Computed values

With HSE, we obtain for the C_O–Mo_In complex in cubic In₂O₃ (remark: C_O(+6) may not be converged; a level of C_O–Mo_In may be missing) a binding energy of the complex for EF = Ev + Eg/2 (energy cost of separating the pair) of -2.66 eV.
With r2SCAN+rVV10, we obtain for PrI₂Cl in No. 63 a nearest-neighbour Pr–Cl distance of 2.79 Å and a nearest-neighbour Pr–I distance of 3.28 Å.
With r²SCAN, we obtain for a random alloy of Ca2Ge0.5Si0.5O4 in Pnma an average first-neighbour Ge–O interatomic distance of 1.77 Å and an average first-neighbour Si–O interatomic distance of 1.65 Å.
Calculations on a chemically disordered alloy of ZrFeₓCo₁₋ₓSi (x = 0.5) in No. 62 with r²SCAN yield a formation energy per atom of -0.73 eV atom⁻¹.
With r²SCAN, we obtain for the (100) surface of YbPb in No. 123 (terminated by half a layer of Pb, with Yb beneath) a specific surface energy of 0.88 J m-2.
Calculations on a random alloy of ZnSnSb0.208As1.792 in I-42d with r2SCAN+rVV10 yield a mean atomic volume of 25.6 Å³/atom.
With RPA+ on HSE06's orbitals, we obtain for Zn hopping between interstitial positions in GaAs (zinc-blende, q=+2) a migration energy Em for 3D transport of 0.48 eV.
With r²SCAN, we obtain for the (011) surface of LaYNiPd in No. 38 (terminated by half a layer of Y, with La beneath) a vacuum work function of 2.69 eV.
With r2SCAN on a learned potential's paths, we obtain for O migration by the vacancy mechanism in Ba2DyCu3O7 in Pmmm (path: the easiest that leads in all three directions) a migration barrier Em for 3D percolation of 2.07 eV.
With r2SCAN+U, we obtain for the neutral point defect Va_Ca in CaNi₇O₁₂ in No. 204 (Ca-rich) a formation energy before relaxation of 10.34 eV and a change in net magnetic moment of -2 Bohr magnetons.
Calculations on the (213̄0) surface of Al₅C₃N in No. 186 (Al₃CN-terminated, with Al₄C₄ beneath, from the bulk band edges) with r²SCAN yield an ionization potential of 4.32 eV.
With r2SCAN with HSE06 band edges, we obtain for F on S's site in RbAg3S2 in C2/m (site 4i at 0.2 0 0.7, in the growth that favours it most) a defect formation energy ΔHD,q (q = +1, EF = EV) of 0.94 eV, a defect formation energy ΔHD,q (q = 0, EF = EV) of 1.68 eV and a defect formation energy ΔHD,q (q = -1, EF = EV) of 2.18 eV.
Calculations on a hole trapped by its own lattice distortion in P₂Te₂O₉ in No. 9 with r²SCAN yield an energy gain upon self-trapping of 0.86 eV, an energy level above the valence band maximum of 2.11 eV, a strain energy of the distorted lattice of 1.25 eV and an activation energy for hopping of 0.39 eV.
Calculations on Al on Zr's site in 1T-ZrS2 in P-3m1 with HSE yield a transition level (1+/1-) above Ev of 0.36 eV and a transition level (1+/1-) below Ec of 1.31 eV.
With r2SCAN with HSE06 band edges, we obtain for O vacancy in Ca7NbSi4O17F in Pc (site 2a at 0.64 0.27 0.18) (remark: further charges may be stable) a double donor level (2+/1+) above Ev of 3.34 eV, a double donor level (2+/1+) below Ec of 2.24 eV, a donor level (1+/0) above Ev of 4.33 eV and a donor ionization energy (1+/0) of 1.26 eV.
With r²SCAN, we obtain for the (101̄0) surface of MgZnO₂ in No. 156 (MgO-terminated, with ZnO beneath, from the bulk band edges) an electron affinity χ of 2.89 eV.
With r2SCAN+rVV10 with HSE06 band edges, we obtain for the point defect Va_Sb in InAlSb₂ in No. 122 (remark: further charges may be stable) a luminescence band width at 300 K for capture of an electron by the defect with charge +1 of 0.27 eV.
With r2SCAN with HSE06 band edges, we obtain for the point defect Laᵢ in SrLa₂O₄ in No. 227 (in the growth that favours it most) (remark: further charges may be stable) a defect formation energy ΔHD,q (q = +3, EF = EV) of -9.75 eV.
With r²SCAN, we obtain for the (110) surface of Ba₃Sn₅ in No. 63 (Sn-terminated, with Sn and 2 Ba beneath) a vacuum work function of 2.93 eV.
With r²SCAN, we obtain for the (001) surface of Li6Nb2O7 in P-1 (ending in Li over O, from the bulk band edges) (remark: The ionisation energy lies outside the usual range, so it may be wrong) an ionization potential of 1.70 eV.
With r²SCAN, we obtain for the (111) surface of Cu₂ScO₄ in No. 15 (terminated by half a layer of Cu, with 2 O beneath) a Cu magnetic moment (topmost sites, within atomic spheres) of 0.45 Bohr magnetons.
Calculations on the (010) surface of Lu2Cu(SO4)2(TeO3)2 in P-1 (ending in O over 2 O) with r²SCAN yield a specific surface energy of 0.40 J m-2.
Calculations on the (112̄0) surface of Y₂Co₁₂P₇ in No. 174 (Co-terminated, with Y₂P, Co and P beneath) with r²SCAN yield a vacuum work function of 3.23 eV.
With r²SCAN, we obtain for a neutral B vacancy in IrB in Cmcm (B-rich) an E_form of 0.84 eV.
Calculations on the neutral point defect Va_V in TiV₂Ru in No. 71 (V-rich) with r²SCAN yield a formation energy before relaxation of 3.43 eV and a change in net magnetic moment of 0.0 Bohr magnetons.
With r2SCAN with HSE06 band edges, we obtain for the point defect N_O in PbB₄O₇ in No. 31 (site 4b at 0.22 0.87 0.32, in the growth that favours it most) a defect formation energy ΔHD,q (q = +2, EF = EV) of 1.75 eV, a defect formation energy ΔHD,q (q = 0, EF = EV) of 2.08 eV and a defect formation energy ΔHD,q (q = -1, EF = EV) of 3.69 eV.
Calculations on the F_O–N_O complex in Si₂N₂O in No. 36 with PBE0 yield a donor level (1+/0) above Ev of 1.85 eV.
Calculations on the N_Se–Va_W complex in 2H-WSe₂ in No. 194 with HSE yield a binding energy of the complex for EF = Ev + Eg/2 (energy cost of separating the pair) of -0.32 eV and a binding energy of the complex for n-type limit, EF = Ec (energy cost of separating the pair) of -0.79 eV.
With HSE, we obtain for the (100) surface of Sr₂PtIrO₆ in No. 12 (Sr-terminated, with O beneath, from the bulk band edges) an electron affinity χ of 1.31 eV.
With r2SCAN with HSE06 band edges, we obtain for the point defect F_O in Ag₂SiO₃ in No. 19 (site 4a at 0.1 0.94 0.96) (remark: further charges may be stable) a donor level (1+/0) above Ev of 1.93 eV and a donor ionization energy (1+/0) of 0.09 eV.
With HSE, we obtain for the (0001) surface of Ag₂PtF₆ in No. 148 (terminated by 3 F, with Ag beneath, from the bulk band edges) an electron affinity χ of 4.55 eV.
Calculations on the (150) surface of SrSn4 in Cmcm (ending in SrSn over 6 Sn) with r²SCAN yield a vacuum work function of 3.66 eV.